At the dielectric-dependent range-separated hybrid r2SCAN level, Cl on Sb's site in free-standing monolayer antimonene (buckled honeycomb) (remark: the same atoms are lower as another defect; such values missed their lab check) shows a (1−/0) charge transition level above the VBM of 1.87 eV, a (1−/0) charge transition level below the CBM of 0.66 eV and a position of the 0/-1 defect transition level relative to E_vac of -3.76 eV. According to ωB97M-V/C-PCM//B3LYP-D4, H2O + Zr(OH)3(NHZrF3) → Zr(OH)3(NH2) + ZrF3(OH) (in water) (undissociated molecules at 1 mol/L in pure water, no explicit solvent) (remark: checked against only a few measurements) has a ΔrG(25 °C) of -47.9 kJ mol⁻¹. At the binary-encounter-Bethe (BEB) theory on Hartree-Fock orbitals with an ωB97M-V threshold level, gaseous Zn(NCO)2 (name: bis(isocyanato)zinc) (remark: not checked against measurements) shows a total ionisation cross section σ_ion for 100 eV electrons of 10.5 Å², a total ionisation cross section σ_ion for 200 eV electrons of 9.27 Å², a total ionisation cross section σ_ion for 500 eV electrons of 6.04 Å² and a total ionisation cross section σ_ion for 1000 eV electrons of 3.86 Å². According to r2SCAN+rVV10, the reaction Hf-O + H2O → Hf-OH + H-O of one molecule with one Hf-O bond in Hf2Si2O5N2 with an amorphous structure (at one 2.21 Å bond picked for a low transition state, with the attacked Hf bonded to 6 O, and the leaving O to 3 Hf at angles of 99° and 137° to the bond, in the product) (remark: a learned potential made the glass; other bonds change too; the attacked bond doesn't fully break) has an internuclear distance r between the attacked hafnium and the leaving oxygen of 2.37 Å, a d(Hf–O) between the attacked atom and the O from the molecule of 2.17 Å, a separation of the migrating hydrogen from the molecule-derived oxygen of 3.47 Å and a distance d(O–H) between the leaving and transferred atoms of 0.97 Å. At the DLPNO-CCSD(T)/CBS//B3LYP-D4 plus ωB97M-V/SMD solvation level, hydrolytic cleavage of the silicon–carbon bond of the low-k organosilicate model compound Si(OH)3-CH3 by H3O⁺ in aqueous acid (3 further explicit waters, etchant at 1 mol/L, dissociative path) (remark: this method missed its lab check; probably too high, as the hydronium must stay beside the bond) shows a ΔG of the reactant complex vs. separated reactants (25 °C) of 29.1 kJ mol⁻¹, a Gibbs energy of the first transition state relative to the separated reactants (Si-C breaks and H transfer, 25 °C) of 185.5 kJ/mol, a Gibbs energy of the reaction intermediate referenced to the infinitely separated reactants (after bond scission, with no group in its place, 25 °C) of 139.7 kJ mol⁻¹ and a Gibbs free energy of the product complex relative to the separated reactants at 25 °C of -44.6 kJ mol⁻¹. According to RPBE//rev-vdW-DF2, the surface reaction CH3C(CH3)NC(CH3)NC(CH2)CH2* + O* ⟶ CH3C(CH2)NC(CH3)NC(CH2)CH2* + OH* on the Cu(111) slab has an activation energy relative to the separately adsorbed reactants of 0.55 eV. According to ωB97M-V//ωB97X-D3(BJ), the gas-phase dissociative ionization e⁻ + tBuF → CH3CF(CH2)CH3⁺ (rearranged) + H + 2 e⁻ (parent molecule: tert-butyl fluoride) has a thermochemical reaction threshold ΔE(0 K) of 11.21 eV. According to HSE06-D3(BJ)//r2SCAN+rVV10, the reaction SiH2Cl2(g) → SiHCl2* + H* (dissociative adsorption) at the two atoms of one dimer (bare Ge and bare Ge) on clean Si(001)-(2×1) whose top two atomic layers are Ge (2.36 nm² cell) (remark: not checked against measurements) has a reactant adsorption energy (negative if bound) of -0.61 eV and a reaction energy from separated reactants to product of -1.81 eV. At the r2SCAN+rVV10 level, the band of the O-H stretch of hydrogen-bonded OH bonded to Si (the 3rd highest in wavenumber of 3 such; one mode per cell) at the reacting site after the step O-H* + SiMe3(NMe2) → O-SiMe2(NMe2)* + CH4 on amorphous SiO2 with 4.1 OH per nm² (1.5 nm² cell) (remark: one small patch, and a learned potential made the glass; noisy force constants; the product may have lower forms) shows a longitudinal Cartesian force constant between the bonded atoms of 22.0 eV/Å². According to CCSD(T)//ωB97X-D3(BJ), the gas-phase dissociation CH2=C=O → CO + CH2 (parent molecule: ketene) (remark: not checked against measurements) has a bond dissociation energy (BDE) at 0 K of 3.26 eV. At the B2GP-PLYP-D3(BJ)//ωB97X-D3(BJ) level, gaseous SiH(OSiH3) (name: hydrido(siloxo)silicon) (remark: not checked against measurements) shows a first vertical ionization energy of 8.88 eV, an IP_ad of 8.24 eV, an EA (vertical) of 0.37 eV, an electron affinity E(optimized neutral) − E(optimized anion) of 0.63 eV and a VDE (anion) of 0.86 eV. At the r2SCAN on HSE06 geometries level, an interstitial Ti atom in α-GaN (charge +2, spin 1, about C3v symmetry, nucleus: Ga with 4 N at 1.82 to 2.12 Å and 1 Ti at 2.34 Å, 2.34 Å from the atom with the most spin, mean of 3 alike) shows a ⁶⁹Ga quadrupolar coupling constant CQ of -63.7 MHz and a spin density integrated over the atom's Voronoi cell of 0.042 electrons. According to ωB97M-V/SMD//B3LYP-D4, the aqueous cleavage of the Si-O bond of SiH-O at a corner of the cage Si4O6, whose other corners bear H (a cluster model of hydrogen silsesquioxane) by H3PO4 (3 further explicit waters, etchant at 1 mol/L, associative path) (remark: this method missed its lab check) has a ΔG‡ component at 25 °C from the electronic energy in vacuum of -75.6 kJ mol⁻¹, an implicit solvation contribution to the free energy barrier at 25 °C of 61.0 kJ mol⁻¹, a ZPE contribution to ΔG‡ at 25 °C of -0.3 kJ mol⁻¹, a thermal enthalpy part of the Gibbs energy barrier at 25 °C of -1.7 kJ mol⁻¹ and a ΔG‡ − ΔH‡ at 25 °C (entropic term, −TΔS‡) of 61.1 kJ mol⁻¹. According to HSE06 on r2SCAN geometries, an O atom (bonded to 1 In, 1 Ga and 2 Zn; 2.78 Å from the defect) at an O vacancy (charge 0; the missing O was bonded to 1 In and 2 Ga; nearest metals Ga at 1.7 Å, In at 2.0 Å, Ga at 2.1 Å, Ga at 3.0 Å and Zn at 3.3 Å) in a-InGaZnO4 obtained at a quenching rate of 270 K ps⁻¹ (remark: such values missed their lab check; a learned potential made the glass) has a NQCC C_Q for ¹⁷O of 2.09 MHz. According to HSE06 on r2SCAN+rVV10 geometries, planar-constrained hexagonal h-GaN with 6.25% of the cations replaced by Zn and 2.08% by Mo (stress-free, one quasi-random Ga44Zn3MoN48 cell) (remark: not checked against measurements) has an energy relative to the wurtzite-type (B4) structure of 429.7 meV per formula unit. At the r2SCAN+rVV10 level, the polar Pca2₁ phase of HfO2 with 6.25 cat.% Sc and compensating vacancies on 1.56% of O sites ((001) film at +2% biaxial strain, one quasi-random Hf30Sc2O63 cell, single domain, axis 1 the long one and 3 along the polarization as counted from fluorite) (remark: not checked against measurements) shows an effective d33 of a film clamped by its substrate, along the film normal of -5.10 pm/V. According to one-shot HSE06 on r2SCAN+rVV10 orbitals and geometries, a free-standing (100) film of 6 cation layers cut from brookite (Pbca) TiO2 (indexed on a 9.2 × 5.4 × 5.1 Å cell, at -2% biaxial strain, bare) (remark: not checked against measurements; these methods wrongly put other TiO2 phases below rutile) has an energy relative to the bulk rutile (P42/mnm) phase without strain of 294.0 meV per cation and an energy of the equally strained crystal that it was cut from relative to the bulk rutile (P42/mnm) phase without strain of -23.2 meV per cation. According to ωB97M-V//ωB97X-D3(BJ), the gas-phase dissociation ICl → I + Cl (remark: not checked against measurements) has a bond dissociation energy (BDE) at 0 K of 2.04 eV. At the r2SCAN meta-GGA level, C1 (CaF2-type) CoSi2 with Cu substituted on Co sites at the Σ11 (113)[1-10] symmetric tilt grain boundary (substituting for Co 1.3 Å from the boundary plane, one solute atom per 0.94 nm²) (remark: not checked against measurements) shows a solute segregation energy, referenced to a substitutional site in bulk CoSi2 (negative values favour segregation) of -0.01 eV. At the LAK on r2SCAN geometries level, a Zn atom (bonded to 4 O at 1.87 to 2.03 Å) in amorphous mixed oxide of indium, gallium and zinc in the atomic proportions 4:2:3 (defect-free, quenched sample 2) (remark: such values missed their lab check; a learned potential made the glass) shows a ⁶⁷Zn NMR quadrupolar coupling parameter C_Q of 21.1 MHz. According to HSE06 hybrid DFT, the C interstitial near the SiO2/4H-SiC(11-20) interface (0.9 Å into the amorphous SiO2 from interface 1, bonded to 1 C + 2 Si at charge +2, bonded to 1 C + 2 Si at charge -2) (remark: one site in one model; its depth differs with its charge; this method missed its lab check; includes rebonding) has an E_opt(+2 → +1) above EV of 4H-SiC of 1.69 eV, a reorganisation energy released in charge state +1 after vertical charge transition from +2 of 1.54 eV and a mass-weighted structural difference between the equilibrium geometries in charge states +2 and +1 of 3.2 amu^½ Å. According to r2SCAN on PBEsol geometries, W-site Ga impurity at the edge dislocation (b = 1/2⟨111⟩) in W [Im-3m, no. 229] (Burgers vector 1/2⟨111⟩, line along ⟨112⟩, glide plane (110), one defect per 7.7 Å of line) (remark: this method missed its lab check) has a binding energy to the dislocation (positive = attractive) of 1.16 eV. At the RPBE + transition-state theory with r2SCAN vibrations level, Al3Ni5 [Cmmm, no. 65] (0.2 at.% excess Al, with the a axis shorter than b) (remark: the same calculation in r2SCAN missed its lab check on diffusion in compounds; a lower path may exist) shows a -d ln D/d(1/kBT) at 300 °C, D being the net-transport (not tracer) diffusivity of Al along b of 2.71 eV, a base-10 logarithm of the net-transport diffusion coefficient of aluminum along [010], as distinct from its tracer value, in cm²/s at 100 °C of -39.7, a base-10 logarithm of the net-transport diffusion coefficient of aluminum along [010], as distinct from its tracer value, in cm²/s at 300 °C of -26.9 and a base-10 logarithm of the net-transport diffusion coefficient of aluminum along [010], as distinct from its tracer value, in cm²/s at 400 °C of -23.4. According to r2SCAN+rVV10, the reaction GeH3SiH3(g) → GeH3* + SiH3* (dissociative adsorption) at two neighbouring rebonded atoms at a step's foot (bare Si and bare Si) on otherwise H-passivated Si(001)-2×1 surface with rebonded SB steps (4.73 nm² cell) (remark: this method missed its lab check on barriers; other bonds change too; the product isn't quite the equation's) has an activation energy for the back reaction of 1.12 eV. According to rev-vdW-DF2 on r2SCAN+rVV10 geometries, one K atom on a free-standing trigonal-prismatic (1H) MoTe2 monolayer lacking one Te atom in the upper face and the Te atom directly beneath it (remark: the same calculation in r2SCAN+rVV10 missed its lab check; the highest hop lies on one face, not in the crossing) has a ΔETS for atom permeation, referenced to the gas-phase atom of 0.73 eV and an energy relative to an adatom on the pristine sheet at the transition state for passing through of 1.93 eV. According to r2SCAN+rVV10, Cl on O's site in α-SnO [P4/nmm] has a Bader charge on Cl for defect charge state q = +1 of -0.69 e. At the ωB97M(2) with measured sublimation enthalpies and rev-vdW-DF2's formation energy of the solid level, the reaction RhH(PF3)4(g) + SiHCl3(g) + 1/2 H2(g) → RhSi(s) + 4 PF3(g) + 3 HCl(g) (remark: the same calculation in ωB97M-V missed its lab check) shows a change in enthalpy on reaction, ΔH, at 298 K of 2.72 eV. According to CCSD(T)//PBE0-D3(BJ), the gas-phase reaction RuCp(allyl)(CO) + H2 → RuCpH(CO) + propene (remark: not checked against measurements; oxidative addition wasn't searched) has an enthalpy of activation, ΔH‡, at T = 298 K for a single step, with separated reactants as the zero of enthalpy of 202.7 kJ mol⁻¹. According to RPBE, In at the Σ11 (332)[1-10] symmetric tilt grain boundary in bcc Mo (one solute atom per 0.93 nm²) (remark: the same calculation in r2SCAN missed its lab check) has an E_seg,min (from a bulk Mo substitutional site, negative if bound) of -0.76 eV. At the optB88-vdW//rev-vdW-DF2 level, the reaction MoOCl4* + SiCl3* → MoOCl3* + SiCl4* on Si-terminated hexagonal MoSi2(10-11) (remark: the same calculation in rev-vdW-DF2 missed its lab check; further bonds break past the saddle) shows an activation energy relative to the separately adsorbed reactants of 0.91 eV. At the one-shot HSE06 on r2SCAN+rVV10 orbitals and geometries level, a free-standing (-101) film of 8 cation layers cut from monoclinic (P21/c) Hf0.5Zr0.5O2 (Hf and Zr in alternate planes, with 1 NH3 taken up on each face per 35 Å² cell) (remark: not checked against measurements; sensitive to the arrangement of H; the k-mesh can miss a band edge) shows an electron affinity measured from the bulk EC to the mean of the two surface vacuum levels of -0.23 eV. At the transition-state theory on optB88-vdW//r2SCAN+rVV10 (no better than guessing on published processes) level, the initial uptake of MoCl5 after the inhibitor (dimethylamino)trimethylsilane (100 Pa; a layer with a one-molecule gap in each cell wherever it stays) on clean molybdenum (110) versus OH-terminated amorphous SiO2 (4.1 OH/nm²) (precursor at 10 Pa) (remark: r2SCAN+rVV10 missed its lab check on sticking probabilities; first steps on ideal surfaces, not a film's selectivity; one patch of a glass that a learned potential made; the slab has a lower form; this approach missed its lab check on selectivity; uptake on Mo(110) may be too high) shows a lg of the substrate-to-substrate uptake rate ratio, Mo(110) divided by SiO2, T = 250 °C of 5.6.